{"formula": "Ba2SrIr2O9", "sg": "P63/mmc", "xc": "HSE06", "formation enthalpy [eV per atom]": -1.7}
{"formula": "rhombohedral Mg13GeO12", "sg": "R-3m", "xc": "r²SCAN", "formation enthalpy [eV per atom]": -2.7}
{"formula": "rhombohedral NaSi3As", "sg": "R3m", "xc": "r²SCAN", "formation enthalpy [eV per atom]": -0.1}
{"formula": "AgMg2AlS4", "sg": "Pmn21", "xc": "r²SCAN", "formation enthalpy [eV per atom]": -1.3}
{"formula": "Ca2LaGeN", "sg": "P4/mbm", "xc": "r²SCAN", "formation enthalpy [eV per atom]": -1.1}
{"formula": "hexagonal HgGa2Se2", "sg": "P-6m2", "xc": "r²SCAN+rVV10", "formation enthalpy [eV per atom]": -0.5}
{"formula": "tetragonal Sc2O", "sg": "I4_1/amd", "xc": "r²SCAN", "formation enthalpy [eV per atom]": -2.1}
{"formula": "cubic Y3GaC", "sg": "Pm-3m", "xc": "LDA", "formation enthalpy [eV per atom]": -0.5}
{"formula": "KNaNb2O6", "sg": "R3", "xc": "r²SCAN", "formation enthalpy [eV per atom]": -2.7}
{"formula": "tetragonal Na5Li2Te2", "sg": "P4/nmm", "xc": "r²SCAN", "formation enthalpy [eV per atom]": -0.8}
{"formula": "LiAg2AuSi2P4", "sg": "C2", "xc": "r²SCAN", "formation enthalpy [eV per atom]": -0.2}
{"formula": "hexagonal BeWN2", "sg": "P6_3mc", "xc": "r²SCAN+rVV10", "formation enthalpy [eV per atom]": -1.0}